compound; symmetry; system; theory; result
CTeZr2; R3m; -; a learned potential, on slabs that it relaxed and DFT didn't; "weighted surface energy ⟨γ⟩ from the Wulff construction (slabs optimised with an ML potential, not with DFT) 1.62 J m-2; surface area share of the dominant form in the equilibrium morphology (slabs relaxed by ML potential, not DFT) 39 %; equilibrium crystal shape (ECS) flatness (slabs relaxed by ML potential, not DFT) 1.325; elongation of the Wulff construction from slabs optimized with a machine learning interatomic potential but not with DFT 1; Wulff shape sphericity (MLIP-relaxed slabs, no DFT relaxation) 0.93"
CaRh6Si4; P-6m2; -; a learned potential, on slabs that it relaxed and DFT didn't; "weighted surface energy ⟨γ⟩ from the Wulff construction (slabs optimised with an ML potential, not with DFT) 2.31 J m-2; surface area share of the dominant form in the equilibrium morphology (slabs relaxed by ML potential, not DFT) 41 %; equilibrium crystal shape (ECS) flatness (slabs relaxed by ML potential, not DFT) 1.04; elongation of the Wulff construction from slabs optimized with a machine learning interatomic potential but not with DFT 1; Wulff shape sphericity (MLIP-relaxed slabs, no DFT relaxation) 0.97"
ZrAs2 (zirconium diarsenide); Pnma; -; a learned potential, on slabs that it relaxed and DFT didn't; "weighted surface energy ⟨γ⟩ from the Wulff construction (slabs optimised with an ML potential, not with DFT) 1.39 J m-2; surface area share of the dominant form in the equilibrium morphology (slabs relaxed by ML potential, not DFT) 22 %; equilibrium crystal shape (ECS) flatness (slabs relaxed by ML potential, not DFT) 1.02; elongation of the Wulff construction from slabs optimized with a machine learning interatomic potential but not with DFT 1.05; Wulff shape sphericity (MLIP-relaxed slabs, no DFT relaxation) 0.96"
As2NiO6; P-31m; -; a learned potential, on slabs that it relaxed and DFT didn't; "weighted surface energy ⟨γ⟩ from the Wulff construction (slabs optimised with an ML potential, not with DFT) 1.25 J m-2; surface area share of the dominant form in the equilibrium morphology (slabs relaxed by ML potential, not DFT) 40 %; equilibrium crystal shape (ECS) flatness (slabs relaxed by ML potential, not DFT) 1.6; elongation of the Wulff construction from slabs optimized with a machine learning interatomic potential but not with DFT 1; Wulff shape sphericity (MLIP-relaxed slabs, no DFT relaxation) 0.92"
ordered Sc1.5In0.5N; P6_3/mmc; face: (0 0 1); a learned potential, on slabs that it relaxed and DFT didn't; "weighted surface energy ⟨γ⟩ from the Wulff construction (slabs optimised with an ML potential, not with DFT) 1.75 J m-2; surface area share of the dominant form in the equilibrium morphology (slabs relaxed by ML potential, not DFT) 42 %; equilibrium crystal shape (ECS) flatness (slabs relaxed by ML potential, not DFT) 1; elongation of the Wulff construction from slabs optimized with a machine learning interatomic potential but not with DFT 1.26; Wulff shape sphericity (MLIP-relaxed slabs, no DFT relaxation) 0.92; A({001})/A_total in the Wulff construction (slabs relaxed by MLIP only, not DFT) 16 %"
Ga2O7Si2; P2_1/c; -; a learned potential, on slabs that it relaxed and DFT didn't; "weighted surface energy ⟨γ⟩ from the Wulff construction (slabs optimised with an ML potential, not with DFT) 1.16 J m-2; surface area share of the dominant form in the equilibrium morphology (slabs relaxed by ML potential, not DFT) 41 %; equilibrium crystal shape (ECS) flatness (slabs relaxed by ML potential, not DFT) 1.36; elongation of the Wulff construction from slabs optimized with a machine learning interatomic potential but not with DFT 1.05; Wulff shape sphericity (MLIP-relaxed slabs, no DFT relaxation) 0.858"
BaPd5Si12; C2/m; -; a learned potential, on slabs that it relaxed and DFT didn't; "weighted surface energy ⟨γ⟩ from the Wulff construction (slabs optimised with an ML potential, not with DFT) 1.25 J m-2; surface area share of the dominant form in the equilibrium morphology (slabs relaxed by ML potential, not DFT) 14 %; equilibrium crystal shape (ECS) flatness (slabs relaxed by ML potential, not DFT) 1.12; elongation of the Wulff construction from slabs optimized with a machine learning interatomic potential but not with DFT 1.03; Wulff shape sphericity (MLIP-relaxed slabs, no DFT relaxation) 0.97"
Sr4Mg3Ga5; P63/mmc; face: (0 0 1); a learned potential, on slabs that it relaxed and DFT didn't; "weighted surface energy ⟨γ⟩ from the Wulff construction (slabs optimised with an ML potential, not with DFT) 0.76 J m-2; surface area share of the dominant form in the equilibrium morphology (slabs relaxed by ML potential, not DFT) 24 %; equilibrium crystal shape (ECS) flatness (slabs relaxed by ML potential, not DFT) 1.02; elongation of the Wulff construction from slabs optimized with a machine learning interatomic potential but not with DFT 1; Wulff shape sphericity (MLIP-relaxed slabs, no DFT relaxation) 0.98; A({001})/A_total in the Wulff construction (slabs relaxed by MLIP only, not DFT) 6.7 %"
Mn3Pt12In; Im-3m; -; a learned potential, on slabs that it relaxed and DFT didn't; "weighted surface energy ⟨γ⟩ from the Wulff construction (slabs optimised with an ML potential, not with DFT) 2.23 J m-2; surface area share of the dominant form in the equilibrium morphology (slabs relaxed by ML potential, not DFT) 50.9 %; equilibrium crystal shape (ECS) flatness (slabs relaxed by ML potential, not DFT) 1; elongation of the Wulff construction from slabs optimized with a machine learning interatomic potential but not with DFT 1; Wulff shape sphericity (MLIP-relaxed slabs, no DFT relaxation) 0.95"
B2GaLi3O6; P-1; -; a learned potential, on slabs that it relaxed and DFT didn't; "weighted surface energy ⟨γ⟩ from the Wulff construction (slabs optimised with an ML potential, not with DFT) 0.58 J m-2; surface area share of the dominant form in the equilibrium morphology (slabs relaxed by ML potential, not DFT) 54 %; equilibrium crystal shape (ECS) flatness (slabs relaxed by ML potential, not DFT) 1.91; elongation of the Wulff construction from slabs optimized with a machine learning interatomic potential but not with DFT 1.71; Wulff shape sphericity (MLIP-relaxed slabs, no DFT relaxation) 0.74"
skutterudite BaRu4Sb12; -; -; a learned potential, on slabs that it relaxed and DFT didn't; "weighted surface energy ⟨γ⟩ from the Wulff construction (slabs optimised with an ML potential, not with DFT) 1.19 J m-2; surface area share of the dominant form in the equilibrium morphology (slabs relaxed by ML potential, not DFT) 34 %; equilibrium crystal shape (ECS) flatness (slabs relaxed by ML potential, not DFT) 1; elongation of the Wulff construction from slabs optimized with a machine learning interatomic potential but not with DFT 1; Wulff shape sphericity (MLIP-relaxed slabs, no DFT relaxation) 0.95"
Ga9Ni2Sr3; Immm; -; a learned potential, on slabs that it relaxed and DFT didn't; "weighted surface energy ⟨γ⟩ from the Wulff construction (slabs optimised with an ML potential, not with DFT) 0.98 J m-2; surface area share of the dominant form in the equilibrium morphology (slabs relaxed by ML potential, not DFT) 18 %; equilibrium crystal shape (ECS) flatness (slabs relaxed by ML potential, not DFT) 1.1; elongation of the Wulff construction from slabs optimized with a machine learning interatomic potential but not with DFT 1.06; Wulff shape sphericity (MLIP-relaxed slabs, no DFT relaxation) 0.97"
Rb5DyO4; Pmmn; -; a learned potential, on slabs that it relaxed and DFT didn't; "weighted surface energy ⟨γ⟩ from the Wulff construction (slabs optimised with an ML potential, not with DFT) 0.37 J m-2; surface area share of the dominant form in the equilibrium morphology (slabs relaxed by ML potential, not DFT) 41 %; equilibrium crystal shape (ECS) flatness (slabs relaxed by ML potential, not DFT) 1.4; elongation of the Wulff construction from slabs optimized with a machine learning interatomic potential but not with DFT 1.03; Wulff shape sphericity (MLIP-relaxed slabs, no DFT relaxation) 0.891"
BaCu2Sb2; P4/nmm; face: (0 0 1); a learned potential, on slabs that it relaxed and DFT didn't; "weighted surface energy ⟨γ⟩ from the Wulff construction (slabs optimised with an ML potential, not with DFT) 0.81 J m-2; surface area share of the dominant form in the equilibrium morphology (slabs relaxed by ML potential, not DFT) 48 %; equilibrium crystal shape (ECS) flatness (slabs relaxed by ML potential, not DFT) 1; elongation of the Wulff construction from slabs optimized with a machine learning interatomic potential but not with DFT 1.04; Wulff shape sphericity (MLIP-relaxed slabs, no DFT relaxation) 0.95; A({001})/A_total in the Wulff construction (slabs relaxed by MLIP only, not DFT) 3.9 %"
GeO5SrTi; P2_1/c; -; a learned potential, on slabs that it relaxed and DFT didn't; "weighted surface energy ⟨γ⟩ from the Wulff construction (slabs optimised with an ML potential, not with DFT) 1.12 J m-2; surface area share of the dominant form in the equilibrium morphology (slabs relaxed by ML potential, not DFT) 29 %; equilibrium crystal shape (ECS) flatness (slabs relaxed by ML potential, not DFT) 1.59; elongation of the Wulff construction from slabs optimized with a machine learning interatomic potential but not with DFT 1.1; Wulff shape sphericity (MLIP-relaxed slabs, no DFT relaxation) 0.896"
Au5Ta; P4/mmm; face: (0 0 1); a learned potential, on slabs that it relaxed and DFT didn't; "weighted surface energy ⟨γ⟩ from the Wulff construction (slabs optimised with an ML potential, not with DFT) 1.75 J m-2; surface area share of the dominant form in the equilibrium morphology (slabs relaxed by ML potential, not DFT) 39 %; equilibrium crystal shape (ECS) flatness (slabs relaxed by ML potential, not DFT) 1.16; elongation of the Wulff construction from slabs optimized with a machine learning interatomic potential but not with DFT 1; Wulff shape sphericity (MLIP-relaxed slabs, no DFT relaxation) 0.95; A({001})/A_total in the Wulff construction (slabs relaxed by MLIP only, not DFT) 17 %"